r2SCAN molecular dynamics gives the recoil ejection of H from the surface of Ge(100)-(2×1), with one H on each dimer atom (kick 50° from the outward normal at a random open azimuth to the H atom, which has 1 H-Ge bond to the surface and is outermost, 1.28 nm² cell at 0 K, one trajectory after a recoil of 3.892 eV) a rise of the H (at 3.66 fs) of 0.53 Å, a rise of the H (at 10.35 fs) of 1.02 Å, a rise of the H (at 21.11 fs) of 1.52 Å, a rise of the H (at 33.11 fs) of 2.01 Å and a rise of the H (at 45.91 fs) of 2.50 Å.